## tetragonal LaAg6Zn2 (P4/mmm, tetragonal)
r²SCAN results
bare Drude plasma energy: 4.81 eV
smallest eigenvalue of the unscreened plasma frequency tensor: 4.51 eV
lowest bulk plasmon energy: 7.99 eV
−ε′/ε″ (633 nm): 1.5
solar absorptivity of the opaque material: 23 %
luminous transmittance of a 10 nm thick film: 34 %

## Na3CmI6 (C2)
r2SCAN+rVV10 results
mean Bader basin volume V_Bader of Na: 10.0 Å3
average Bader volume of Cm: 21.5 Å3
mean Bader basin volume V_Bader of I: 53.9 Å3